Relaxed structures from a DFT study of these cases:
- an O vacancy with added 2 H near the interface of amorphous La2O3 on amorphous HfO2
- an O vacancy near the interface of amorphous La2O3 on amorphous HfO2

They can include metastable forms and reference structures, such as a clean host or a free molecule. Learned potentials proposed many of the starting structures, and made any amorphous part.

A periodic cell (H2Hf40La36O133, charge +4), relaxed in r2SCAN:
211
Lattice="11 0 0 0 11 0 0 0 24.8596" pbc="T T T"
La 1.966 9.207 0.068
O 4.398 6.212 0.247
O 8.261 2.199 0.323
La 1.192 4.732 0.303
Hf 9.666 7.167 0.325
O 0.591 7.382 0.818
La 7.582 10.631 0.897
O 0.705 10.86 0.88
La 4.361 1.991 1.085
La 7.596 4.39 1.368
O 8.894 8.599 1.418
O 0.273 3.061 1.506
O 5.907 8.654 1.535
O 9.476 5.713 1.734
O 2.885 8.57 2.04
O 6.012 0.692 2.314
O 3.725 3.804 2.363
La 3.963 6.06 2.749
O 6.344 5.79 2.939
La 0.734 0.812 2.965
O 3.228 0.856 3.202
La 4.544 9.82 3.188
La 7.714 7.761 3.316
La 0.763 7.959 3.268
O 9.43 0.251 3.461
O 8.069 3.492 3.477
La 10.573 4.271 3.64
O 1.513 5.85 3.673
La 7.526 1.275 4.091
O 9.721 7.848 4.447
O 0.962 2.611 4.537
La 3.402 2.818 4.526
O 6.625 9.458 4.495
O 1.029 10.019 4.466
O 4.218 5.053 4.927
La 6.543 4.639 5.017
O 3.857 8.235 4.953
O 5.767 2.45 5.612
O 7.335 6.664 5.739
La 9.838 10.05 5.656
O 9.953 4.286 5.878
La 2.591 10.408 6.178
O 8.479 0.915 6.312
La 2.658 6.371 6.311
La 5.714 8.261 6.415
La 9.608 6.501 6.53
O 0.687 7.564 6.493
O 2.738 1.82 6.679
La 0.415 2.54 6.877
O 5.106 10.428 7.133
O 0.534 10.726 7.207
La 6.568 1.17 7.485
O 9.105 8.755 7.622
O 1.683 4.428 7.69
O 3.048 8.535 7.773
O 4.394 5.568 7.878
La 3.806 3.323 8.221
La 0.604 8.698 8.513
O 9.725 6.006 8.916
O 5.899 7.997 9.031
O 6.417 3.051 9.232
O 0.507 2.208 9.34
La 4.264 9.778 9.295
O 7.404 0.112 9.601
O 4.274 1.137 9.553
La 8.019 8.796 9.558
La 7.968 4.79 9.67
La 0.67 4.862 9.905
La 4.059 6.491 9.906
O 1.782 7.014 10.024
O 1.996 10.189 9.992
La 9.753 0.882 10.234
O 3.072 3.998 10.418
O 10.102 9.478 10.566
O 9.45 3.497 10.694
La 2.146 1.308 10.757
La 6.01 1.571 11.018
O 3.991 8.514 11.542
O 7.711 6.049 11.633
La 1.374 8.771 11.738
O 8.272 1.297 12.231
O 0.064 1.208 12.25
O 3.914 1.645 12.347
O 4.724 5.798 12.301
O 10.855 6.949 12.321
O 7.454 9.68 12.372
O 1.041 4.572 12.483
H 7.825 2.151 12.56
H 6.613 9.291 12.657
La 10.005 3.215 12.948
La 3.241 3.886 12.858
La 8.89 7.774 12.953
O 7.087 3.353 13.083
Hf 6.578 5.367 13.124
O 2.101 10.753 13.147
Hf 4.277 7.665 13.302
O 2.295 7.428 13.55
O 6.06 0.804 13.675
O 6.332 7.426 13.688
Hf 8.071 0.049 13.932
Hf 0.799 6.141 13.876
Hf 3.922 0.395 14.013
O 9.887 9.873 14.049
Hf 0.511 0.496 14.202
O 4.406 9.427 14.339
O 5.307 4.46 14.54
O 9.564 1.423 14.588
O 1.199 2.33 14.623
O 10.61 4.601 14.749
O 7.916 5.885 14.665
Hf 6.217 2.546 14.918
O 2.414 5.036 14.906
O 10.326 7.291 14.948
O 4.14 2.122 14.991
O 7.646 9.231 15.33
O 4.507 7.089 15.456
O 7.467 0.938 15.73
Hf 6.626 7.291 15.769
O 2.63 10.893 15.79
O 8.053 3.496 16.008
Hf 1.139 3.744 16.05
Hf 9.349 5.447 16.126
Hf 9.706 8.942 16.063
Hf 4.15 4.953 16.167
O 10.957 10.959 16.191
O 5.058 0.089 16.327
Hf 3.927 9.131 16.342
Hf 9.309 1.469 16.773
O 5.452 3.057 16.845
O 8.538 7.262 16.846
O 2.934 3.476 16.9
O 0.354 5.715 16.857
O 2.224 8.407 17.138
O 5.775 8.585 17.145
Hf 6.774 10.421 17.073
Hf 3.741 1.571 17.174
O 10.636 2.976 17.158
O 5.949 5.649 17.198
O 8.794 10.43 17.409
Hf 1.433 10.346 17.549
O 3.33 6.102 17.615
O 10.834 8.888 17.725
Hf 7.09 3.74 17.848
O 1.805 1.416 17.954
O 8.753 4.972 18.041
O 7.827 1.848 18.158
O 3.487 10.382 18.178
Hf 1.393 6.647 18.294
O 10.069 1.069 18.963
O 1.391 4.533 18.953
Hf 4.807 6.285 18.981
O 6.221 10.383 18.981
O 4.579 1.715 19.101
Hf 0.556 2.656 19.169
O 8.457 8.483 19.175
Hf 8.863 6.505 19.303
Hf 9.82 10.009 19.308
O 0.893 10.36 19.54
O 6.808 6.527 19.652
O 10.842 6.966 19.651
O 7.02 3.459 19.84
O 4.423 4.567 19.794
Hf 4.426 10.809 19.938
O 4.757 8.009 20.031
O 2.703 6.666 20.052
Hf 6.67 8.655 20.14
Hf 8.398 1.877 20.338
O 9.921 3.293 20.28
O 8.472 10.769 20.74
O 1.706 2.624 20.808
Hf 5.233 2.871 20.767
Hf 2.412 4.704 20.801
O 3.112 9.669 21.1
O 10.324 9.122 21.213
O 9.045 5.86 21.283
O 5.712 9.98 21.381
O 0.618 5.214 21.473
Hf 1.193 9.971 21.461
O 4.101 1.081 21.621
O 6.68 1.69 21.601
Hf 3.601 7.683 21.83
O 7.568 7.962 21.768
Hf 10.834 7.043 21.95
O 3.705 3.528 21.998
Hf 10.092 4.049 22.265
O 6.098 4.261 22.271
O 9.057 2.212 22.368
O 1.528 8.151 22.422
O 2.97 5.875 22.543
Hf 7.327 5.967 22.495
Hf 8.557 9.591 22.531
O 5.366 6.723 22.649
O 1.068 0.463 22.672
Hf 2.464 2.039 22.804
Hf 4.991 10.748 23.106
O 0.629 3.148 23.34
O 8.374 4.411 23.418
O 9.7 8.114 23.351
Hf 7.234 2.585 23.458
Hf 4.484 4.799 23.589
O 10.591 5.764 23.641
O 4.102 8.861 23.611
O 6.698 9.472 23.797
O 9.07 10.767 23.951
O 3.353 0.613 24.1
O 6.045 1.014 24.196
O 3.054 3.425 24.352
O 7.408 6.661 24.432
La 10.471 1.457 24.56
Hf 5.679 7.793 24.622
O 5.83 3.659 24.733

A periodic cell (H2Hf40La36O133, charge +4), relaxed in r2SCAN:
211
Lattice="11 0 0 0 11 0 0 0 24.8596" pbc="T T T"
La 1.975 9.191 0.084
O 8.267 2.182 0.335
La 1.209 4.716 0.296
O 4.408 6.187 0.261
Hf 9.684 7.155 0.345
O 0.607 7.362 0.841
La 7.598 10.61 0.914
O 0.712 10.846 0.883
La 4.371 1.971 1.101
La 7.616 4.381 1.366
O 8.896 8.587 1.423
O 0.281 3.059 1.503
O 5.913 8.623 1.553
O 9.485 5.708 1.756
O 2.904 8.556 2.051
O 6.029 0.668 2.326
O 3.723 3.805 2.36
La 3.992 6.048 2.758
O 6.368 5.765 2.948
La 0.755 0.808 2.961
O 3.249 0.857 3.189
La 4.561 9.809 3.2
La 7.728 7.745 3.329
La 0.798 7.956 3.299
O 9.447 0.219 3.433
O 8.105 3.481 3.471
La 10.591 4.285 3.645
O 1.558 5.854 3.734
La 7.563 1.275 4.072
O 9.739 7.849 4.447
O 0.968 2.61 4.521
La 3.416 2.819 4.519
O 6.616 9.421 4.517
O 1.083 10.023 4.463
O 4.259 5.038 4.943
La 6.582 4.613 5.023
O 3.868 8.236 4.976
O 5.78 2.419 5.566
La 9.872 10.053 5.644
O 7.346 6.652 5.742
O 9.956 4.301 5.871
La 2.642 10.413 6.189
O 8.544 0.943 6.287
La 2.658 6.359 6.292
La 5.715 8.22 6.43
La 9.613 6.521 6.543
O 0.713 7.589 6.476
O 2.758 1.818 6.663
La 0.405 2.521 6.848
O 5.133 10.375 7.151
O 0.588 10.757 7.172
La 6.597 1.141 7.443
O 9.098 8.782 7.573
O 1.679 4.44 7.661
O 3.138 8.46 7.84
O 4.404 5.583 7.897
La 3.836 3.34 8.182
La 0.655 8.75 8.489
O 9.6 6.069 8.924
O 6.457 3.013 9.093
O 0.442 2.206 9.283
O 5.948 7.911 9.272
La 4.348 9.765 9.343
O 4.258 1.162 9.495
O 7.344 0.109 9.577
La 8.107 8.806 9.567
La 7.879 4.781 9.709
La 0.592 4.886 9.827
La 3.932 6.495 9.903
O 1.674 7.042 10.042
O 2.087 10.177 9.967
La 9.658 0.931 10.222
O 3.081 3.998 10.394
O 10.217 9.617 10.384
La 2.114 1.314 10.624
O 9.571 3.695 10.638
La 5.972 1.595 10.978
H 6.635 7.072 11.031
O 7.33 6.511 11.438
O 3.913 8.526 11.557
La 1.305 8.826 11.725
O 7.083 3.84 12.09
O 0.038 1.168 12.196
O 8.236 1.636 12.152
H 7.602 2.961 12.213
O 3.815 1.593 12.314
O 7.722 9.845 12.297
O 1.038 4.694 12.433
O 4.612 5.844 12.415
O 10.72 7.091 12.392
La 3.186 3.847 12.843
La 10.076 3.253 12.878
La 8.707 7.992 13.088
Hf 6.428 5.394 13.215
O 2.034 10.702 13.235
Hf 4.234 7.753 13.326
Hf 8.071 0.264 13.613
O 6.033 0.965 13.64
O 2.242 7.531 13.603
Hf 0.749 6.223 13.83
O 6.275 7.41 13.761
Hf 3.815 0.401 13.991
O 9.863 9.947 14.106
Hf 0.415 0.517 14.177
O 4.431 9.484 14.431
O 9.613 1.561 14.54
O 1.209 2.362 14.506
O 5.425 4.22 14.501
O 10.58 4.659 14.701
O 7.874 5.829 14.697
O 2.428 5.029 14.871
O 3.983 2.086 15.045
O 10.284 7.319 15.045
Hf 6.099 2.204 15.315
O 4.462 7.027 15.461
O 7.651 9.043 15.454
O 7.596 0.716 15.636
Hf 6.595 7.258 15.843
O 2.727 10.854 15.899
O 7.872 3.264 16.013
Hf 1.091 3.747 15.957
Hf 9.403 5.568 16.124
Hf 9.689 9.021 16.089
Hf 4.124 4.901 16.151
O 10.965 10.983 16.203
Hf 3.826 9.028 16.379
O 5.293 0.518 16.462
Hf 9.265 1.471 16.735
O 2.815 3.475 16.916
O 0.37 5.676 16.858
O 5.29 3.16 16.997
O 8.551 7.23 16.984
O 10.653 2.935 17.125
O 5.678 8.592 17.146
Hf 6.8 10.355 17.069
Hf 3.654 1.597 17.247
O 5.947 5.644 17.199
O 2.155 8.325 17.156
O 8.779 10.437 17.468
O 3.344 6.03 17.619
Hf 1.413 10.326 17.59
O 10.808 8.94 17.761
Hf 7.075 3.755 17.878
O 1.769 1.353 18.037
O 8.76 4.916 17.986
O 7.79 1.83 18.15
O 3.526 10.298 18.166
Hf 1.398 6.559 18.343
O 10.045 1.069 19.016
O 1.379 4.527 19
Hf 4.8 6.243 19.003
O 6.231 10.329 18.993
O 4.523 1.677 19.16
Hf 0.526 2.654 19.177
O 8.462 8.47 19.227
Hf 8.858 6.49 19.253
Hf 9.815 10.008 19.351
O 6.814 6.491 19.639
O 10.832 6.939 19.637
O 0.895 10.343 19.576
O 4.419 4.537 19.831
O 7.008 3.428 19.852
Hf 4.435 10.761 19.946
O 2.715 6.628 20.065
O 4.764 7.961 20.06
Hf 6.671 8.621 20.171
Hf 8.395 1.856 20.348
O 9.9 3.304 20.281
O 1.685 2.61 20.82
Hf 5.224 2.83 20.791
Hf 2.408 4.669 20.842
O 8.461 10.754 20.78
O 3.111 9.624 21.099
O 10.325 9.102 21.235
O 9.039 5.849 21.279
O 5.708 9.951 21.4
O 0.616 5.211 21.492
Hf 1.199 9.939 21.488
O 6.674 1.659 21.619
O 4.092 1.037 21.652
O 7.56 7.936 21.803
Hf 3.603 7.651 21.854
O 3.706 3.489 22.022
Hf 10.809 7.027 21.959
Hf 10.091 4.036 22.27
O 6.102 4.23 22.287
O 9.058 2.196 22.368
O 1.527 8.115 22.434
Hf 7.334 5.939 22.508
O 2.97 5.84 22.57
Hf 8.551 9.572 22.555
O 1.074 0.432 22.699
O 5.367 6.687 22.666
Hf 2.468 2.002 22.826
Hf 4.994 10.726 23.127
O 0.632 3.133 23.344
O 8.38 4.387 23.43
O 9.706 8.106 23.375
Hf 7.237 2.56 23.47
Hf 4.495 4.77 23.607
O 4.106 8.832 23.622
O 10.58 5.751 23.654
O 6.702 9.453 23.817
O 9.068 10.763 23.96
O 3.358 0.58 24.131
O 6.048 0.994 24.213
O 3.061 3.391 24.368
O 7.414 6.635 24.447
La 10.475 1.446 24.573
Hf 5.69 7.768 24.637
O 5.839 3.637 24.75

A periodic cell (H2Hf40La36O133, charge +3, net moment 1 μB), relaxed in r2SCAN:
211
Lattice="11 0 0 0 11 0 0 0 24.8596" pbc="T T T"
O 4.448 6.198 0.324
Hf 9.588 7.154 0.286
O 8.238 2.259 0.364
La 1.147 4.843 0.391
O 0.503 7.472 0.801
La 7.626 10.655 0.913
O 0.635 10.892 0.858
La 4.464 2.014 1.082
La 7.452 4.428 1.437
O 8.83 8.582 1.413
O 0.273 3.017 1.539
O 5.89 8.613 1.575
O 9.444 5.659 1.673
O 2.82 8.628 1.971
O 6.016 0.632 2.327
O 4.578 3.748 2.615
La 4.053 6.094 2.777
La 0.703 0.824 2.917
O 1.6 5.609 2.897
O 6.429 5.943 3.069
La 4.498 9.826 3.096
O 3.191 0.883 3.179
La 0.832 7.865 3.182
La 7.759 7.842 3.345
O 9.322 0.221 3.375
O 8.064 3.526 3.546
La 10.545 4.229 3.567
La 7.477 1.288 4.104
O 9.799 7.777 4.418
O 0.988 9.97 4.376
O 1.009 2.598 4.503
La 3.439 2.84 4.492
O 6.574 9.571 4.606
O 3.865 8.207 4.785
La 6.519 4.638 5.056
O 4.15 5.114 5.099
La 9.852 10.066 5.603
O 5.7 2.464 5.771
O 7.361 6.65 5.833
O 10.207 4.394 5.855
La 2.516 10.442 6.028
O 8.555 0.94 6.23
La 5.723 8.242 6.304
O 0.823 7.561 6.519
O 2.87 1.774 6.623
La 2.794 6.422 6.614
La 9.669 6.525 6.591
La 0.565 2.644 6.871
O 0.589 10.839 7.081
La 6.755 1.066 7.59
O 3.381 8.8 7.618
O 9.333 8.795 7.606
O 1.936 4.451 7.67
La 4.148 3.319 7.983
O 6.216 9.711 8.006
O 4.61 5.706 8.113
La 0.645 8.843 8.514
O 6.482 3.069 8.856
O 9.608 5.957 8.95
O 0.661 2.429 9.31
O 4.461 1.009 9.443
La 8.109 9.1 9.516
La 4.346 9.688 9.491
O 7.734 0.423 9.633
La 7.696 4.868 9.839
La 0.435 4.906 9.927
O 1.773 7.033 9.856
O 2.109 10.203 9.986
La 3.93 6.303 10.212
La 9.855 1.11 10.304
O 6.355 7.339 10.254
O 3.422 3.806 10.435
O 10.265 9.622 10.352
La 2.265 1.362 10.611
O 9.435 3.538 10.593
H 4.359 3.786 10.777
La 6.143 1.691 11.146
H 6.263 7.669 11.162
O 5.92 3.982 11.518
O 3.905 8.429 11.604
La 1.299 8.863 11.807
O 8.317 1.422 12.209
O 8.121 5.508 12.164
O 0.18 1.401 12.253
O 3.878 1.513 12.325
O 10.834 7.06 12.308
O 7.705 9.644 12.26
O 1.09 4.661 12.411
O 4.352 5.774 12.583
La 9.613 3.372 12.938
La 8.706 7.709 13.011
La 3.135 3.667 13.144
Hf 6.372 5.178 13.105
O 2.054 10.697 13.243
Hf 4.188 7.637 13.43
Hf 8.087 0.053 13.617
O 6.046 0.796 13.629
O 6.273 7.24 13.616
O 2.182 7.559 13.678
Hf 0.767 6.155 13.815
Hf 3.899 0.304 14.013
O 9.896 9.909 14.084
Hf 0.462 0.647 14.165
O 4.454 9.395 14.466
O 9.621 1.551 14.551
O 5.319 4.232 14.586
O 1.359 2.369 14.684
O 10.62 4.599 14.748
O 7.793 5.765 14.89
O 4.104 2.003 15.029
O 2.418 5.056 14.959
O 10.247 7.244 14.966
Hf 6.226 2.322 15.103
O 7.651 9.004 15.402
O 4.529 7.002 15.501
O 7.554 0.74 15.658
Hf 6.619 7.193 15.786
O 2.719 10.852 15.893
O 8.018 3.287 16.043
Hf 9.714 8.963 16.022
Hf 1.127 3.783 16.101
Hf 9.376 5.481 16.148
O 10.981 0.032 16.191
Hf 4.176 4.905 16.225
O 5.156 0.12 16.436
Hf 3.954 9.125 16.459
Hf 9.293 1.457 16.687
O 5.423 2.988 16.933
O 2.932 3.451 16.927
O 0.378 5.722 16.895
O 8.62 7.221 17.002
Hf 6.837 10.3 17.069
Hf 3.729 1.532 17.211
O 10.644 2.946 17.184
O 2.252 8.378 17.213
O 5.77 8.497 17.239
O 5.941 5.576 17.276
O 8.836 10.432 17.423
Hf 1.428 10.347 17.541
O 3.345 6.059 17.662
O 10.848 8.913 17.698
Hf 7.107 3.681 17.876
O 1.805 1.39 18.018
O 8.748 4.913 18.034
O 7.869 1.807 18.191
O 3.501 10.365 18.236
Hf 1.411 6.659 18.323
O 1.397 4.524 18.986
Hf 4.824 6.265 19.021
O 6.23 10.367 18.994
O 10.092 1.057 19.106
O 4.559 1.713 19.161
Hf 0.545 2.643 19.194
Hf 8.861 6.533 19.213
O 8.442 8.51 19.203
Hf 9.834 10.009 19.311
O 0.914 10.31 19.537
O 10.829 6.996 19.645
O 6.828 6.518 19.712
O 7.003 3.424 19.863
O 4.405 4.569 19.866
Hf 4.449 10.82 19.966
O 2.695 6.669 20.09
O 4.761 7.99 20.076
Hf 6.667 8.666 20.164
Hf 8.411 1.864 20.346
O 9.908 3.322 20.294
Hf 5.219 2.862 20.812
Hf 2.397 4.698 20.833
O 8.447 10.761 20.755
O 1.694 2.63 20.851
O 3.124 9.683 21.137
O 10.32 9.153 21.229
O 9.046 5.901 21.268
O 5.719 9.993 21.418
O 0.612 5.253 21.483
Hf 1.199 9.99 21.459
O 6.682 1.691 21.646
O 4.1 1.091 21.674
Hf 3.584 7.69 21.843
O 7.547 7.991 21.813
Hf 10.795 7.072 21.931
O 3.684 3.528 22.07
Hf 10.093 4.079 22.256
O 6.073 4.283 22.263
O 9.077 2.225 22.395
Hf 7.314 5.973 22.446
O 1.514 8.169 22.418
Hf 8.546 9.622 22.532
O 2.951 5.889 22.591
O 1.079 0.463 22.707
O 5.343 6.735 22.685
Hf 2.443 2.064 22.869
Hf 4.984 10.765 23.136
O 0.64 3.183 23.353
O 8.361 4.435 23.376
O 9.699 8.16 23.359
Hf 7.246 2.613 23.463
Hf 4.468 4.826 23.607
O 10.566 5.8 23.644
O 4.091 8.873 23.643
O 6.69 9.493 23.841
O 9.046 10.819 23.946
O 3.348 0.632 24.148
O 6.045 1.031 24.233
O 7.406 6.667 24.414
O 3.053 3.49 24.48
La 10.438 1.528 24.55
Hf 5.686 7.812 24.62
O 5.841 3.672 24.699
La 1.889 9.271 24.853

A periodic cell (H2Hf40La36O133, charge +3, net moment 1 μB), relaxed in r2SCAN:
211
Lattice="11 0 0 0 11 0 0 0 24.8596" pbc="T T T"
O 4.449 6.195 0.323
Hf 9.595 7.155 0.285
O 8.239 2.252 0.364
La 1.153 4.845 0.394
O 0.51 7.472 0.793
La 7.623 10.648 0.907
O 0.645 10.901 0.862
La 4.462 2.01 1.092
La 7.466 4.422 1.434
O 8.842 8.586 1.412
O 0.279 3.018 1.54
O 5.904 8.608 1.57
O 9.447 5.665 1.674
O 2.82 8.643 1.964
O 6.014 0.624 2.317
O 4.542 3.737 2.614
La 4.056 6.07 2.791
La 0.726 0.823 2.927
O 1.591 5.615 2.897
O 6.435 5.92 3.073
La 4.506 9.812 3.097
O 3.204 0.857 3.234
La 0.836 7.867 3.177
La 7.768 7.82 3.333
O 9.365 0.225 3.4
O 8.073 3.518 3.533
La 10.555 4.22 3.565
La 7.485 1.283 4.097
O 9.803 7.761 4.41
O 0.993 9.961 4.381
O 1.034 2.597 4.519
La 3.481 2.815 4.545
O 6.592 9.547 4.589
O 3.88 8.171 4.769
La 6.54 4.623 5.064
O 4.172 5.102 5.095
La 9.844 10.058 5.593
O 5.764 2.405 5.679
O 10.165 4.358 5.842
O 7.368 6.636 5.85
La 2.511 10.458 6.028
O 8.527 0.916 6.245
La 5.733 8.234 6.287
O 0.825 7.552 6.51
La 2.8 6.417 6.596
La 9.686 6.505 6.58
O 2.884 1.784 6.68
La 0.547 2.626 6.865
O 0.576 10.842 7.07
La 6.71 1.086 7.576
O 3.358 8.794 7.59
O 9.327 8.775 7.598
O 1.865 4.48 7.684
O 6.197 9.715 7.991
O 4.562 5.697 8.124
La 4.055 3.34 8.169
La 0.636 8.834 8.503
O 6.465 3.07 8.894
O 9.632 5.931 8.93
O 0.672 2.389 9.3
O 4.477 0.966 9.486
La 8.093 9.092 9.48
La 4.318 9.644 9.472
O 7.726 0.416 9.627
La 7.761 4.867 9.81
La 0.503 4.86 9.901
O 1.756 7.064 9.881
O 2.095 10.21 9.977
La 3.893 6.27 10.23
O 6.37 7.313 10.236
La 9.865 1.084 10.294
O 10.245 9.599 10.35
O 3.369 3.884 10.471
La 2.281 1.367 10.637
O 9.462 3.526 10.576
La 6.16 1.576 11.138
H 5.001 3.974 11.098
H 6.26 7.646 11.14
O 5.899 3.971 11.535
O 3.914 8.443 11.612
La 1.305 8.86 11.795
O 0.182 1.385 12.247
O 8.325 1.429 12.204
O 8.104 5.482 12.153
O 3.9 1.515 12.339
O 10.831 7.083 12.328
O 7.694 9.678 12.271
O 1.055 4.672 12.425
O 4.421 5.794 12.597
La 9.646 3.37 12.921
La 8.722 7.756 12.991
La 3.137 3.703 13.063
Hf 6.408 5.249 13.183
O 2.062 10.7 13.244
Hf 4.195 7.661 13.435
Hf 8.1 0.079 13.637
O 6.056 0.804 13.639
O 6.3 7.279 13.64
O 2.196 7.551 13.67
Hf 0.758 6.167 13.83
Hf 3.899 0.319 14.024
O 9.893 9.905 14.085
Hf 0.468 0.641 14.166
O 4.459 9.408 14.477
O 9.626 1.549 14.553
O 5.331 4.229 14.583
O 1.36 2.366 14.665
O 10.611 4.6 14.748
O 2.424 5.057 14.943
O 7.776 5.764 14.894
O 4.109 2.013 15.04
O 10.232 7.247 14.97
Hf 6.223 2.332 15.109
O 7.653 9.025 15.423
O 4.544 7.008 15.503
O 7.559 0.762 15.671
Hf 6.633 7.216 15.819
O 2.719 10.859 15.899
Hf 9.713 8.966 16.029
O 8.034 3.312 16.06
Hf 1.135 3.778 16.075
O 10.984 0.026 16.189
Hf 4.173 4.907 16.215
Hf 9.368 5.457 16.156
O 5.157 0.13 16.442
Hf 3.956 9.136 16.469
Hf 9.3 1.467 16.703
O 5.423 3 16.939
O 2.928 3.458 16.927
O 0.374 5.724 16.886
O 8.605 7.209 17.002
Hf 6.84 10.322 17.083
Hf 3.729 1.541 17.214
O 10.652 2.96 17.176
O 2.253 8.383 17.212
O 5.942 5.581 17.279
O 5.772 8.513 17.256
O 8.841 10.438 17.427
Hf 1.428 10.349 17.545
O 3.344 6.06 17.656
O 10.848 8.912 17.703
Hf 7.103 3.69 17.887
O 1.806 1.393 18.017
O 8.755 4.911 18.052
O 7.855 1.807 18.193
O 3.501 10.369 18.241
Hf 1.409 6.65 18.321
O 1.397 4.533 18.989
Hf 4.817 6.266 19.021
O 6.234 10.378 19.005
O 10.09 1.067 19.074
O 4.561 1.718 19.164
Hf 0.551 2.651 19.19
Hf 8.861 6.536 19.222
O 8.441 8.516 19.201
Hf 9.833 10.016 19.311
O 0.91 10.324 19.541
O 10.831 6.994 19.645
O 6.825 6.52 19.708
O 7.009 3.43 19.872
O 4.407 4.568 19.866
Hf 4.45 10.824 19.971
O 2.698 6.668 20.088
O 4.759 7.991 20.076
Hf 6.664 8.664 20.161
Hf 8.412 1.869 20.349
O 9.915 3.317 20.298
O 1.698 2.632 20.848
Hf 5.22 2.864 20.816
Hf 2.399 4.7 20.837
O 8.461 10.772 20.757
O 3.124 9.684 21.139
O 10.321 9.15 21.226
O 9.046 5.897 21.27
O 5.721 9.991 21.42
O 0.612 5.251 21.484
Hf 1.199 9.99 21.46
O 6.684 1.69 21.645
O 4.102 1.092 21.677
Hf 3.586 7.69 21.845
O 7.548 7.99 21.808
Hf 10.798 7.07 21.93
O 3.685 3.527 22.072
Hf 10.095 4.078 22.262
O 6.075 4.28 22.269
O 9.076 2.226 22.397
O 1.515 8.167 22.415
Hf 7.315 5.973 22.451
Hf 8.547 9.622 22.53
O 2.954 5.888 22.592
O 1.08 0.462 22.707
O 5.345 6.733 22.683
Hf 2.444 2.064 22.871
Hf 4.985 10.763 23.138
O 0.641 3.181 23.354
O 8.363 4.434 23.384
O 9.697 8.156 23.355
Hf 7.246 2.61 23.465
Hf 4.469 4.822 23.613
O 10.569 5.799 23.645
O 4.092 8.871 23.643
O 6.691 9.491 23.838
O 9.053 10.813 23.946
O 3.348 0.63 24.149
O 6.046 1.029 24.232
O 7.407 6.668 24.414
O 3.054 3.486 24.479
La 10.441 1.526 24.558
Hf 5.684 7.807 24.621
O 5.84 3.667 24.706
La 1.891 9.277 24.851
